Relaxed structures from a DFT study of interstitial H in amorphous In-Si oxide (In:Si = 14:1)

They can include metastable forms and reference structures, such as a clean host or a free molecule. Learned potentials proposed many of the starting structures, and made any amorphous part.

A periodic cell (HIn56O92Si4, charge -1), relaxed in r2SCAN:
153
Lattice="12.6699 0 0 0 12.6699 0 0 0 12.6699" pbc="T T T"
In 1.607 3.771 0.24
In 2.989 7.566 0.214
O 8.635 10.945 0.185
O 10.759 1.642 0.255
In 5.135 4.437 0.311
O 7.26 4.275 0.505
O 8.316 7.046 0.685
O 3.194 10.058 0.727
O 12.496 4.87 0.756
In 7.973 9.062 0.832
O 7.941 1.923 1.152
O 4.099 6.026 1.22
O 12.467 9.934 1.258
In 10.665 11.191 1.442
O 4.99 2.735 1.525
In 1.482 11.087 1.706
O 9.85 4.115 1.83
In 4.95 9.931 1.84
O 12.568 12.584 1.752
O 1.731 7.377 1.906
In 12.393 7.988 1.885
In 8.104 5.343 2.019
O 1.611 2.837 2.066
In 9.867 1.774 2.211
O 9.646 9.506 2.351
O 2.631 0.296 2.622
O 11.01 6.713 2.628
O 6.886 9.556 2.572
In 6.668 2.265 2.704
O 9.621 12.394 2.704
In 3.454 2.337 2.833
O 4.939 11.693 2.942
In 11.518 4.719 3.087
In 3.195 6.338 3.063
O 4.456 8.165 3.095
In 0.521 1.31 3.211
O 11.546 2.58 3.313
O 7.877 6.777 3.46
O 2.61 10.583 3.48
O 6.929 4.181 3.585
In 8.355 10.815 3.607
Si 3.507 11.974 3.597
In 9.641 7.831 3.708
O 3.556 4.37 3.775
O 12.663 9.01 3.814
O 8.511 2.006 3.871
O 5.176 1.864 4.11
O 0.569 5.511 4.11
In 6.431 8.092 4.159
O 7.283 12.251 4.567
O 1.904 2.076 4.742
In 3.34 9.088 4.738
O 0.474 12.332 4.654
O 10.132 5.175 4.867
O 8.243 9.086 4.911
In 8.666 3.76 4.997
In 5.226 3.834 5.058
In 1.734 4.111 5.094
O 2.69 7.092 5.093
In 0.447 7.441 5.085
In 12.185 10.6 5.115
O 10.024 11.31 5.244
O 3.599 12.423 5.155
O 5.309 9.467 5.294
In 8.989 0.556 5.402
O 10.753 8.056 5.449
In 5.636 0.306 5.641
O 5.708 6.591 5.683
O 1.523 9.47 5.959
In 1.63 0.446 6.212
O 9.769 2.342 6.218
O 6.993 4.325 6.246
O 3.446 4.596 6.372
In 9.565 9.612 6.514
In 10.323 6.351 6.643
O 5.083 2.29 6.676
O 0.528 3.774 6.8
Si 6.719 5.853 6.79
O 7.435 0.771 6.899
In 3.872 6.616 6.976
O 12.624 6.918 7.007
O 8.099 6.634 7.067
In 5.823 9.616 7.248
O 11.657 10.264 7.17
O 12.407 0.742 7.332
In 11.455 2.663 7.327
O 3.626 8.849 7.381
Si 2.243 9.773 7.396
O 5.444 11.639 7.408
O 2.39 11.372 7.51
O 7.928 10.081 7.728
In 3.422 3.102 7.787
O 2.527 1.274 7.931
O 10.944 4.879 7.984
In 6.6 2.32 8.147
O 5.7 5.814 8.056
O 10.04 8.036 8.069
In 0.54 5.291 8.276
In 12.04 8.475 8.478
In 11.737 11.837 8.623
In 7.377 12.077 8.575
O 2.732 6.225 8.7
O 1.371 9.251 8.663
In 3.893 12.369 8.713
O 7.782 3.813 8.857
O 6.123 8.418 8.938
In 8.155 7.961 8.969
H 8.136 1.283 9.079
O 5.638 0.809 9.333
O 1.789 3.733 9.257
O 9.71 12.078 9.329
O 10.816 2.619 9.382
O 4.721 3.457 9.359
In 9.66 4.43 9.594
O 0.202 6.848 9.681
In 1.254 1.751 9.808
In 6.475 4.953 9.947
In 2.286 7.886 9.917
O 11.546 9.954 9.925
O 4.013 10.713 10.042
O 8.349 6.122 10.11
O 12.538 0.279 10.155
In 9.537 1.325 10.335
In 3.329 4.841 10.37
O 7.203 10.988 10.35
O 2.967 0.67 10.507
In 5.532 9.407 10.661
In 9.515 10.619 10.846
O 8.78 8.693 10.91
In 4.705 1.775 11.061
O 3.947 8.094 11.12
O 10.85 5.308 11.204
O 5.094 5.633 11.225
O 6.33 2.982 11.464
O 9.051 3.291 11.527
O 7.935 1.052 11.611
O 0.505 2.451 11.723
In 0.008 6.391 11.75
In 9.566 6.931 11.745
O 1.279 8.334 11.729
O 1.997 5.698 11.806
In 12.57 9.883 11.762
In 3.311 11.573 11.796
O 3.465 3.351 11.959
O 11.098 11.45 12.09
In 6.916 11.993 12.191
In 12.456 0.518 12.302
Si 7.708 2.698 12.347
O 1.285 11.579 12.251
O 5 0.048 12.352
O 11.374 7.875 12.484
In 10.934 3.689 12.613
O 6.073 9.804 12.656

A periodic cell (HIn56O92Si4, charge -1), relaxed in HSE06:
153
Lattice="12.6699 0 0 0 12.6699 0 0 0 12.6699" pbc="T T T"
In 10.865 3.748 0.006
In 1.599 3.721 0.215
In 2.977 7.42 0.167
O 8.622 10.935 0.155
In 5.141 4.406 0.287
O 10.841 1.717 0.355
O 7.258 4.275 0.524
O 12.52 4.854 0.656
O 8.323 7.075 0.668
O 3.213 10.181 0.745
In 7.962 9.079 0.839
O 7.961 1.939 1.171
O 4.128 5.99 1.223
O 12.501 9.923 1.277
O 4.99 2.751 1.546
In 10.702 11.176 1.46
In 1.501 11.119 1.69
In 4.95 9.948 1.827
O 12.591 12.583 1.757
O 9.843 4.171 1.883
O 1.762 7.341 1.895
In 12.435 7.975 1.892
In 8.087 5.371 2.014
O 1.629 2.832 2.058
In 9.879 1.762 2.241
O 9.642 9.522 2.342
O 2.646 0.309 2.64
O 6.883 9.585 2.564
In 6.675 2.305 2.699
O 11.052 6.725 2.673
O 9.632 12.379 2.686
In 3.458 2.344 2.841
O 4.933 11.673 2.978
In 3.244 6.344 3.06
O 4.472 8.177 3.083
In 0.521 1.326 3.204
In 11.456 4.727 3.21
O 11.545 2.591 3.343
O 7.884 6.818 3.43
O 2.593 10.595 3.498
O 6.941 4.193 3.606
In 8.357 10.834 3.598
Si 3.501 11.975 3.613
In 9.652 7.86 3.691
O 3.557 4.378 3.793
O 12.642 8.998 3.849
O 8.51 2 3.88
O 5.193 1.879 4.105
O 0.534 5.498 4.167
In 6.442 8.119 4.151
O 7.29 12.245 4.585
O 1.882 2.088 4.746
In 3.343 9.088 4.718
O 0.464 12.343 4.667
O 10.098 5.154 4.912
O 8.247 9.11 4.884
In 8.644 3.74 5.02
In 5.224 3.835 5.06
In 1.727 4.111 5.106
O 2.699 7.096 5.073
In 0.456 7.438 5.099
In 12.196 10.61 5.128
O 3.6 12.442 5.163
O 5.296 9.43 5.313
O 10.027 11.324 5.255
In 8.973 0.553 5.421
O 10.71 8.046 5.455
In 5.635 0.311 5.626
O 5.703 6.59 5.671
O 1.55 9.454 5.959
In 1.619 0.453 6.21
O 9.762 2.328 6.222
O 6.984 4.333 6.257
O 3.426 4.592 6.381
In 9.559 9.617 6.496
O 5.076 2.304 6.662
In 10.308 6.365 6.657
O 0.492 3.787 6.8
Si 6.711 5.866 6.779
O 7.408 0.777 6.901
In 3.861 6.609 6.968
O 12.613 6.931 7.01
O 8.087 6.644 7.067
O 11.661 10.272 7.171
O 12.405 0.75 7.336
In 11.445 2.658 7.327
In 5.81 9.606 7.255
O 3.633 8.826 7.399
Si 2.256 9.753 7.399
O 5.436 11.626 7.395
O 2.398 11.35 7.514
O 7.916 10.084 7.693
In 3.419 3.09 7.78
O 2.538 1.261 7.914
O 10.924 4.903 7.996
O 5.695 5.831 8.045
In 6.566 2.325 8.141
O 10.035 8.059 8.062
In 0.526 5.293 8.266
In 12.033 8.483 8.484
In 7.338 12.051 8.548
In 11.741 11.842 8.625
O 2.728 6.216 8.695
O 1.377 9.22 8.653
In 3.894 12.348 8.705
O 7.767 3.775 8.902
H 8.083 1.226 9.036
In 8.161 7.982 8.965
O 6.139 8.444 8.954
O 1.792 3.71 9.233
O 5.628 0.806 9.31
O 4.728 3.449 9.338
O 9.73 12.077 9.341
O 10.761 2.626 9.353
In 9.648 4.45 9.601
O 0.191 6.831 9.675
In 1.285 1.718 9.799
In 6.473 4.985 9.919
In 2.274 7.863 9.915
O 11.581 9.956 9.941
O 12.55 0.274 10.138
O 8.332 6.139 10.096
O 4.019 10.717 10.056
In 9.448 1.35 10.238
In 3.325 4.806 10.348
O 7.2 10.989 10.327
O 2.998 0.659 10.482
In 5.506 9.398 10.671
O 8.833 8.709 10.866
In 9.542 10.634 10.853
In 4.72 1.765 11.044
O 3.925 8.084 11.126
O 10.802 5.329 11.212
O 5.082 5.598 11.204
O 6.33 2.957 11.5
O 9.052 3.29 11.544
O 7.973 1.053 11.633
O 0.596 2.366 11.701
In 12.668 6.37 11.733
In 9.571 6.968 11.736
O 1.282 8.304 11.73
O 2.005 5.675 11.772
In 12.596 9.876 11.778
In 3.311 11.596 11.791
O 3.473 3.336 11.944
O 11.111 11.436 12.119
In 6.926 11.99 12.148
O 1.276 11.581 12.229
O 5.025 0.049 12.324
In 12.438 0.518 12.29
Si 7.719 2.691 12.363
O 11.397 7.856 12.505
O 6.07 9.785 12.647

A periodic cell (HIn56O92Si4, charge -1), relaxed in r2SCAN:
153
Lattice="12.6699 0 0 0 12.6699 0 0 0 12.6699" pbc="T T T"
O 6.017 9.756 0.018
O 10.651 1.564 0.159
In 3.031 7.452 0.183
O 8.53 11.049 0.195
In 1.527 3.783 0.269
In 5.087 4.45 0.261
O 7.2 4.136 0.602
O 8.278 7.064 0.654
O 12.463 4.927 0.831
In 7.916 9.107 0.807
O 3.228 10.253 0.767
O 7.816 1.706 0.939
O 4.177 6.039 1.275
O 12.519 9.912 1.363
O 4.872 2.738 1.461
In 10.741 11.179 1.631
In 1.525 11.097 1.74
O 9.828 4.088 1.795
O 12.564 12.571 1.836
O 1.794 7.348 1.897
In 12.463 7.933 1.91
In 4.943 9.973 1.875
O 1.559 2.77 2.05
In 8.095 5.377 1.959
In 9.752 1.823 2.099
O 9.589 9.516 2.309
In 6.62 2.352 2.513
O 11.017 6.701 2.623
O 6.874 9.603 2.602
O 2.636 0.265 2.658
O 9.625 12.469 2.818
In 3.407 2.347 2.851
In 11.527 4.7 3.096
In 3.215 6.332 3.093
O 4.44 8.188 3.138
O 4.993 11.712 3.105
In 0.484 1.325 3.278
O 11.458 2.528 3.26
O 7.869 6.792 3.423
O 6.928 4.196 3.493
O 2.626 10.583 3.566
In 9.643 7.83 3.686
In 8.314 10.772 3.671
Si 3.507 11.978 3.666
O 8.425 1.982 3.762
O 3.573 4.371 3.799
O 0.131 8.887 3.837
O 5.187 1.867 4.03
O 0.626 5.432 4.112
In 6.423 8.104 4.17
O 1.899 2.094 4.73
In 3.357 9.05 4.821
O 0.361 12.418 4.819
In 8.671 3.734 4.9
O 10.151 5.153 4.856
O 8.239 9.041 4.926
O 10.243 10.996 4.912
In 5.354 3.827 4.979
O 7.571 12.2 5.024
In 9.504 0.457 5.063
In 0.442 7.313 5.119
In 12.343 10.493 5.121
In 1.849 4.108 5.222
O 2.716 7.017 5.177
O 3.592 12.49 5.202
O 5.333 9.547 5.294
O 10.775 8.002 5.421
In 5.68 0.241 5.495
O 5.706 6.671 5.677
O 1.524 9.48 5.991
O 9.806 2.333 6.058
O 7.08 4.456 6.124
In 1.661 0.528 6.256
O 3.69 4.374 6.422
In 9.652 9.599 6.461
O 5.775 2.125 6.572
Si 6.754 5.921 6.737
In 10.312 6.348 6.657
O 0.462 3.882 6.763
In 3.893 6.5 7.008
O 8.118 6.707 7.059
O 12.586 6.933 7.055
O 9.921 12.556 7.135
O 11.684 10.296 7.199
In 11.406 2.772 7.297
In 5.808 9.669 7.265
O 3.628 8.904 7.363
Si 2.247 9.816 7.42
O 5.568 11.739 7.385
H 9.636 0.715 7.547
O 2.387 11.419 7.504
O 12.659 0.999 7.684
In 4.151 2.767 7.736
O 8.01 9.972 7.712
O 2.686 1.381 7.842
O 10.872 4.867 8.023
O 5.737 5.84 8.008
O 10.064 8.038 8.087
In 7.141 1.846 8.321
In 0.462 5.317 8.334
In 12.033 8.546 8.518
In 7.721 11.902 8.511
In 11.534 11.949 8.576
O 2.661 6.261 8.674
O 1.373 9.315 8.689
In 3.901 12.363 8.69
O 7.658 3.727 8.864
O 6.105 8.454 8.93
In 8.144 7.97 8.952
O 5.261 1.206 9.182
O 10.427 2.499 9.185
O 4.539 3.698 9.447
O 1.378 3.827 9.514
In 1.065 1.76 9.603
In 9.527 4.377 9.605
O 0.197 6.94 9.717
O 9.623 12.091 9.664
In 6.322 4.925 9.894
In 2.26 7.937 9.927
O 11.536 10.021 9.986
O 3.962 10.742 10.024
O 8.274 6.103 10.09
O 12.147 0.463 10.276
In 3.114 4.859 10.343
O 7.044 10.998 10.301
O 2.746 0.699 10.472
In 9.969 1.229 10.745
In 5.516 9.45 10.665
O 8.726 8.692 10.937
In 4.506 1.881 11.039
In 9.582 10.552 11.022
O 3.913 8.159 11.123
O 7.913 1.189 11.236
O 10.844 5.318 11.177
O 4.98 5.67 11.226
O 6.24 3.026 11.429
O 9.052 3.368 11.584
In 9.528 6.913 11.717
O 0.269 2.535 11.83
In 12.64 6.438 11.755
O 1.289 8.357 11.791
In 12.557 9.873 11.835
In 3.271 11.637 11.761
O 1.949 5.736 11.884
O 3.342 3.389 11.975
In 6.931 12.155 12.053
O 4.979 0.132 12.222
Si 7.657 2.689 12.219
O 11.103 11.419 12.275
O 1.248 11.594 12.262
In 12.526 0.529 12.404
O 11.335 7.912 12.495
In 10.99 3.703 12.595

A periodic cell (HIn56O92Si4, charge -1), relaxed in HSE06:
153
Lattice="12.6699 0 0 0 12.6699 0 0 0 12.6699" pbc="T T T"
In 10.81 3.834 0.002
O 5.982 9.634 0.019
O 10.717 1.689 0.144
In 3.034 7.339 0.137
O 8.465 11.034 0.138
In 1.511 3.693 0.217
In 5.076 4.427 0.238
O 7.181 4.18 0.592
O 12.462 4.857 0.701
O 8.312 7.098 0.655
In 7.891 9.122 0.811
O 3.258 10.352 0.776
O 7.855 1.777 0.975
O 4.216 6.029 1.272
O 12.573 9.898 1.401
O 4.889 2.75 1.484
In 1.559 11.126 1.729
In 10.819 11.156 1.713
O 12.589 12.571 1.845
O 9.788 4.147 1.869
O 1.823 7.299 1.882
In 12.515 7.92 1.937
In 4.947 9.974 1.866
O 1.579 2.775 2.046
In 8.041 5.411 1.962
In 9.772 1.819 2.105
O 9.591 9.543 2.311
In 6.63 2.369 2.533
O 6.877 9.635 2.602
O 2.647 0.277 2.674
O 11.063 6.702 2.651
In 3.417 2.358 2.849
O 9.659 12.474 2.814
In 3.269 6.346 3.086
O 4.457 8.203 3.144
O 4.993 11.702 3.106
O 11.473 2.545 3.231
In 11.474 4.705 3.21
In 0.499 1.342 3.273
O 7.873 6.837 3.401
O 6.933 4.204 3.51
O 2.63 10.589 3.575
In 9.656 7.851 3.662
In 8.318 10.791 3.665
Si 3.516 11.979 3.67
O 8.446 1.99 3.764
O 3.568 4.387 3.804
O 0.11 8.876 3.875
O 5.192 1.888 4.037
O 0.589 5.423 4.164
In 6.436 8.133 4.176
O 1.884 2.102 4.732
In 3.367 9.058 4.824
O 0.367 12.424 4.833
In 8.655 3.716 4.924
O 10.117 5.14 4.889
O 8.249 9.068 4.902
O 10.258 11.011 4.922
In 5.346 3.838 4.978
O 7.571 12.227 4.995
In 9.5 0.457 5.08
In 0.459 7.312 5.14
In 1.842 4.104 5.226
O 2.724 7.029 5.165
In 12.358 10.503 5.15
O 3.607 12.499 5.2
O 5.332 9.525 5.318
O 10.735 7.993 5.42
In 5.682 0.251 5.503
O 5.706 6.665 5.655
O 9.843 2.33 6.045
O 1.532 9.48 5.991
O 7.069 4.459 6.126
In 1.659 0.533 6.262
O 3.689 4.365 6.413
In 9.647 9.597 6.447
O 5.784 2.124 6.573
Si 6.747 5.93 6.724
In 10.302 6.359 6.665
O 0.439 3.894 6.755
In 3.887 6.492 6.997
O 8.109 6.712 7.05
O 12.57 6.943 7.058
O 11.673 10.303 7.217
O 9.926 12.571 7.151
In 11.411 2.767 7.323
In 5.798 9.683 7.281
O 3.626 8.897 7.361
Si 2.249 9.807 7.423
O 5.559 11.741 7.372
O 2.388 11.407 7.505
H 9.613 0.716 7.562
O 0 1.008 7.722
In 4.155 2.754 7.72
O 8.008 9.987 7.688
O 2.713 1.365 7.812
O 10.853 4.878 8.021
O 5.728 5.859 7.99
O 10.059 8.051 8.078
In 7.129 1.839 8.326
In 0.45 5.316 8.323
In 12.018 8.553 8.534
In 7.718 11.893 8.526
In 11.512 11.956 8.58
O 2.652 6.252 8.656
O 1.368 9.29 8.679
In 3.904 12.351 8.684
O 7.638 3.717 8.883
In 8.141 7.988 8.937
O 6.114 8.473 8.929
O 5.26 1.201 9.176
O 10.412 2.533 9.198
O 4.543 3.695 9.417
O 1.361 3.821 9.488
In 9.5 4.404 9.592
In 1.064 1.739 9.663
O 0.182 6.928 9.712
O 9.597 12.078 9.691
In 6.305 4.941 9.869
In 2.235 7.913 9.918
O 11.558 10.01 10.026
O 3.946 10.726 10.019
O 8.249 6.125 10.072
O 12.067 0.438 10.275
In 3.1 4.822 10.312
O 6.952 11.001 10.265
O 2.775 0.659 10.423
In 9.983 1.249 10.738
In 5.477 9.428 10.666
O 8.766 8.717 10.884
In 4.507 1.865 11.021
O 3.881 8.129 11.106
In 9.63 10.556 11.054
O 10.789 5.359 11.169
O 4.958 5.64 11.204
O 7.953 1.204 11.287
O 6.228 2.999 11.454
O 9.012 3.417 11.584
O 0.539 2.304 11.739
In 12.636 6.41 11.742
In 9.521 6.963 11.695
In 3.263 11.642 11.736
O 1.291 8.309 11.796
O 1.943 5.684 11.855
In 12.572 9.832 11.871
O 3.365 3.372 11.96
In 6.922 12.167 11.978
O 4.984 0.126 12.195
Si 7.649 2.71 12.237
O 1.237 11.555 12.24
In 12.512 0.477 12.397
O 11.102 11.388 12.352
O 11.364 7.895 12.516

A periodic cell (In56O92Si4), relaxed in r2SCAN:
152
Lattice="12.6699 0 0 0 12.6699 0 0 0 12.6699" pbc="T T T"
In 3.004 7.535 0.116
O 8.278 11.138 0.078
O 10.704 1.712 0.166
In 1.473 3.792 0.284
In 5.048 4.484 0.253
O 7.142 4.307 0.458
O 8.3 7.115 0.646
In 7.862 9.159 0.735
O 12.417 4.932 0.77
O 3.116 10.022 0.752
O 7.829 1.875 0.983
O 4.194 6.121 1.204
O 12.486 9.909 1.372
O 4.875 2.606 1.455
In 10.789 11.2 1.742
O 1.721 7.309 1.784
In 4.925 10.082 1.755
In 1.508 11.059 1.756
O 9.75 4.146 1.852
In 8.038 5.456 1.937
In 12.423 7.93 1.903
O 12.579 12.572 1.884
In 9.738 1.847 2.134
O 1.557 2.835 2.104
O 9.523 9.576 2.207
O 6.816 9.679 2.54
In 6.603 2.28 2.634
O 10.967 6.738 2.647
O 2.667 0.348 2.681
O 9.495 12.494 2.704
In 3.404 2.386 2.931
In 3.179 6.465 2.997
O 4.402 8.278 3.1
O 5.006 11.761 3.051
O 11.455 2.556 3.248
In 11.426 4.728 3.162
In 0.503 1.359 3.31
O 6.933 4.248 3.35
O 7.833 6.877 3.419
In 8.21 10.916 3.534
O 3.482 4.495 3.633
In 9.59 7.956 3.629
O 2.626 10.684 3.561
Si 3.552 12.051 3.665
O 8.399 1.98 3.82
O 0.247 8.948 3.817
O 0.533 5.491 4.085
In 6.4 8.209 4.122
O 5.197 2.132 4.283
In 5.308 4.308 4.687
O 10.37 11.093 4.74
O 1.957 2.142 4.775
In 3.3 9.107 4.757
O 8.241 9.217 4.827
O 10.101 5.112 4.893
O 0.465 12.473 4.851
In 8.671 3.658 5.003
O 7.482 12.267 4.992
In 1.754 4.17 5.125
O 2.669 7.076 5.121
In 0.374 7.359 5.095
In 12.428 10.552 5.114
In 9.454 0.385 5.239
O 3.685 12.543 5.212
O 5.693 6.5 5.449
O 10.763 8.066 5.352
O 5.261 9.446 5.393
In 5.704 0.389 5.691
O 1.603 9.575 6.026
O 9.866 2.243 6.098
O 6.982 4.34 6.092
O 3.626 4.496 6.243
In 1.721 0.532 6.333
In 9.659 9.787 6.376
Si 6.736 5.87 6.616
In 10.298 6.408 6.611
O 0.449 3.881 6.732
In 3.808 6.59 6.934
O 8.086 6.646 6.974
O 12.592 6.968 7.031
O 11.719 10.348 7.158
O 9.495 12.068 7.151
O 5.741 1.786 7.266
In 11.416 2.767 7.354
In 5.746 9.607 7.36
In 4.019 2.943 7.504
O 3.619 8.834 7.494
Si 2.299 9.853 7.482
O 5.759 11.725 7.53
O 7.922 9.768 7.61
O 2.575 11.439 7.551
O 12.633 0.959 7.693
O 5.654 5.886 7.841
O 2.786 1.377 7.925
O 10.851 4.905 7.975
O 10.083 8.08 7.997
In 0.46 5.311 8.294
In 7.808 11.732 8.38
In 12.02 8.608 8.489
In 11.357 11.997 8.532
O 2.648 6.157 8.619
O 1.356 9.366 8.708
In 4.025 12.44 8.811
In 8.215 8.056 8.907
O 7.612 3.851 8.987
O 6.118 8.28 8.964
In 6.472 2.236 9.337
O 10.533 2.627 9.288
O 4.695 3.565 9.305
O 1.437 3.756 9.416
In 9.537 4.456 9.592
In 1.074 1.703 9.729
O 0.162 6.935 9.662
O 9.495 12.229 9.707
In 6.346 5.34 9.763
In 2.209 7.85 9.843
O 8.303 6.22 10.04
O 11.431 10.072 9.968
O 4.012 10.66 9.969
O 5.485 0.629 10.066
O 7.085 10.872 10.169
O 12.065 0.432 10.285
In 3.156 4.694 10.278
O 2.772 0.595 10.58
In 5.519 9.323 10.639
In 9.993 1.326 10.779
O 8.76 8.748 10.926
O 3.859 8.093 11.009
O 4.918 5.606 11.13
In 9.504 10.658 11.059
O 7.907 1.309 11.195
O 10.813 5.382 11.163
O 6.093 2.869 11.547
O 8.984 3.465 11.593
In 4.33 1.594 11.749
In 12.665 6.442 11.717
In 9.55 6.998 11.716
O 1.25 8.373 11.703
In 3.164 11.351 11.695
In 6.776 12.229 11.73
O 0.536 2.351 11.791
O 1.955 5.687 11.798
In 12.458 9.853 11.827
O 3.34 3.384 12.039
Si 7.6 2.812 12.277
O 11.024 11.439 12.349
O 1.189 11.526 12.286
In 12.496 0.496 12.427
O 11.364 7.914 12.501
O 4.852 12.398 12.598
In 10.811 3.855 12.667
O 5.908 9.437 12.652
